First-principles data

PET-MAD, on structures that it relaxed and DFT didn't run on La₂₃Zr [P6₃/mcm, hexagonal], (0001) slab (remark: on the La11Zr side of (0001), next to La and Zr) finished: dissociative adsorption barrier of gas-phase CH₄ (MLIP, on MLIP-relaxed structures) = 0.64 eV, CH₄ dissociation TS energy from a machine-learning potential on structures it optimized = 0.64 eV, co-adsorption energy of neighbouring CH₄ fragments from a machine-learning interatomic potential at its own optimised geometries = -0.92 eV
PET-MAD, on structures that it relaxed and DFT didn't run on Sc₅Hf₃ [P-6m2, hexagonal], (0001) slab (remark: on the Sc side of (0001), with the saddle 0.01 eV below the gas) finished: dissociative adsorption barrier of gas-phase CH₄ (MLIP, on MLIP-relaxed structures) = 0.00 eV